DFT results

Task: estimate the PBEsol on HSE06 geometries result for a F atom occupying a N lattice site adjacent to a F atom occupying a N lattice site (FN–FN) in wurtzite gallium nitride (charge +1, spin 1/2, about C1 symmetry, nucleus: F with 2 Ga at 1.94 to 2.02 Å and 1 F at 2.22 Å, part of the defect, 4.18 Å from the atom with the most spin) (remark: this charge is never the stable one; rough, as it's sensitive to the k-mesh; in a test radical the isotropic part was over 25% off the all-electron value).
Answer: a_iso(¹⁹F) 9.77 MHz and anisotropic hf coupling A_aniso of ¹⁹F (A∥ = A_iso + 2A_aniso) 0.77 MHz